DFT results

We ran PBEsol on S substituting for Al at the coincidence interface of IrAl(110) with Ta-terminated WC-type TaN(0001) (one solute atom per 1.14 nm², matched at 9:16 surface cells, rotated by 5.9°, TaN strained by -0.4% and -4.2%) (remark: not checked against measurements; an idealized interface, with no sites tried inside the TaN) and found that its min E_seg vs. substitutional solute in bulk IrAl (E_seg < 0: segregation favored) is -1.73 eV.